First-principles data

At the DFT (PBEsol) level, the (001) surface of ScInN2 (I41/amd) (6.8 Å film) shows an E_vac − E_CBM of 3.74 eV.
According to PBE+D3, lead substituting for indium (next to 3 As and 1 P) in ordered InP0.5As0.5 (R3m) (+3% equibiaxial strain in (0001) ∥ cubic {111}, replacing 1 in every 14) (remark: doubtful: it includes the strain energy of another functional's geometry) has a substitution energy of 0.84 eV.
At the DFT (PBEsol) level, In6SbAs4P (Cm) shows a mean atomic volume of 28.7 Å³ per atom.
According to PBE+D4, CsRbBrI (I4/mmm) has a longitudinal wave velocity of the polycrystalline aggregate of 2.360 km s⁻¹, a polycrystalline transverse sound velocity of 1.309 km s⁻¹ and a ΘD (elastic) of 124.3 K.
At the DFT (PBEsol) level, CuMnAl2 (P4/mmm) shows a mean atomic volume of 12.7 Å³ per atom.
At the HSE06@PBE level, the (010) surface of Cd2ZnS2Se (Cm) (8.0 Å film) shows an E_vac − E_CBM of 3.70 eV.
At the DFT (PBEsol) level, a neutral aluminum vacancy in ordered Al0.5Ga0.5N (P-4m2) (32-atom host supercell) (remark: doubtful: the cell, or its vacuum, may be too small for this result) shows a total spin magnetic moment of the cell of 1 μ_B and a largest single-site spin moment (m_max) of 0.328 μ_B.
At the r²SCAN+D3(BJ) level, a neutral hafnium vacancy (next to 3 S and 3 Se) in HfSSe (Cm) (27-atom supercell, elemental reference states) shows a defect formation energy of 7.12 eV.
According to rev-vdW-DF2, bismuth substituting for tellurium in PtTe (R-3m) (1/14 substitution) (remark: doubtful) has a substitution energy of 0.33 eV.
At the RPBE level, a film, in (001) orientation, of iron monoboride (FeB) (thickness of about 7 Å, with substitution of the outermost B by Al) shows a work function Φ of 3.88 eV.
According to PET-MAD-S 1.6 (machine-learned potential), bismuth substituting for tin (site 2 of 2) in Sn8AuPd (C2) (1/24 substitution) has a substitution energy of 0.15 eV.
At the r2SCAN meta-GGA level, TaSiC2 (R3m) shows a DOS near EF (about ±0.4 eV) of 0.317 states/eV per atom.
According to rSCAN, the (11-20) surface of CaPbS2 (R-3m) (8.1 Å film) (remark: doubtful: it includes the strain energy of another functional's geometry) has an E_surf of 0.64 J m-2.
According to DFT (PBEsol), C substituting for N (next to 1 Al and 3 B) in AlBN2 (P3m1) (under -1% of biaxial strain in the (0001) plane, 5.56% C) has a lattice parameter a of 2.823 Å, a c lattice constant of 4.710 Å, an average distance from the dopant site to its 4 nearest neighbors of 1.772 Å and a change in cell volume per atom of 0.597 %.
According to rev-vdW-DF2, a two-dimensional (2D) nanosheet of chromium tribromide (CrBr3) (R-3) (N = 2 layers) has a VBM depth below vacuum of 6.33 eV.
At the r2SCAN meta-GGA level, a neutral magnesium vacancy in wurtzite magnesium oxide (36-atom host supercell) shows a mean outward displacement of first-shell atoms from the defect site of 0.212 Å and a maximum host-atom displacement of 0.254 Å.
At the DFT (PBE) level, ordered K0.5Na1.5Se (C2/m) (remark: doubtful) shows a hole effective mass mh* harmonically averaged over directions of 1.591 m0.
At the SevenNet-l3i5 (machine-learned potential) level, Zn2CuMn (P4/mmm) shows an elastic stiffness coefficient c44 of 43.50 GPa, a νH of 0.362, a longitudinal wave velocity of the polycrystalline aggregate of 4.372 km s⁻¹, a polycrystalline transverse sound velocity of 2.034 km s⁻¹ and a ΘD (elastic) of 288.4 K.
At the EAM (force field) level, the (001) surface of Mo6W (C2/m) (10.4 Å thick layer) shows an E_surf of 2.59 J m-2.
At the DFT (PBE) level, ordered Ge0.5Si0.5O2 (P-421m) shows a calculated VBM–CBM gap of 2.92 eV.
At the SCAN level, aluminum substituting for magnesium in Ga3Mg (P63/mmc) (1/6 substitution) (remark: doubtful: it includes the strain energy of another functional's geometry) shows a substitution energy of 0.79 eV.
According to DFT (PBE), the (11-20) surface of Nb2CO (P-6m2) (9.0 Å thick layer) has a work function Φ of 4.03 eV.
According to DFT (PBEsol), neutral interstitial molybdenum in molybdenum (Mo) (32-atom supercell, elemental reference states) (remark: doubtful) has a defect formation energy of 8.05 eV.
At the DFT (PBE) level, silver chloride (AgCl) (R-3m) (-3% biaxial strain in the (111) plane) shows a lattice parameter a of 3.845 Å and a c lattice constant of 10.14 Å.